Simulation summary

1. rock salt sodium iodide, iodine diffusion via vacancies, charge state +1: CCSD(T) embedded in RPA+ migration barrier (one hop, over the shortest distance, 4.57 Å) 0.78 eV
2. Sc2O3 (Ia-3), Cu migration by the interstitial mechanism, bixbyite, charge +1: r2SCAN migration barrier (in all three dimensions) 0.15 eV